First-principles data

With r2SCAN meta-GGA, we obtain for trigonal WMo2S2Se2Te2 (#156) (P3m1 order with 8% unlike pairs) (remark: doubtful: it includes the strain energy of another functional's geometry) an energy per atom referenced to the P3m1-ordered phase with 0% unlike pairs of -0.973 meV atom⁻¹.
With B1WC, we obtain for trigonal W3S2Se2Te2 (#156) (P3m1 order with 4% unlike pairs) (remark: doubtful: it includes the strain energy of another functional's geometry) an energy per atom referenced to the P3m1-ordered phase with 0% unlike pairs of -5.016 meV atom⁻¹.
Calculations on trigonal W3TaS2Se4Te2 (#156) (P3m1 order with 8% unlike pairs) with mBEEF (remark: doubtful: it includes the strain energy of another functional's geometry) yield an energy per atom referenced to the P3m1-ordered phase with 0% unlike pairs of -3.102 meV atom⁻¹.
With optPBE-vdW, we obtain for trigonal ordered NbS0.5Se0.5Te (#156) (P3m1 order with 20% unlike pairs) (remark: doubtful: it includes the strain energy of another functional's geometry) an energy per atom referenced to the P3m1-ordered phase with 0% unlike pairs of -1.031 meV atom⁻¹.
Calculations on trigonal V3WSi2C6 (#156) (P3m1 order with 33% unlike pairs) with DFT (PBEsol) yield an energy per atom referenced to the P3m1-ordered phase with 0% unlike pairs of -13.25 meV atom⁻¹.